Sr-Rh-Pd-Al compound Sr$_2$RhPdAl$_4$ (space group Amm2); r²SCAN; ratio of absorption cross-section to particle volume for a small sphere suspended in water at wavelengths of 400 to 700 nm: 30 μm²/μm³; ratio of absorption cross-section to particle volume for a small sphere suspended in water at wavelengths of 700 to 1350 nm: 6.4 μm²/μm³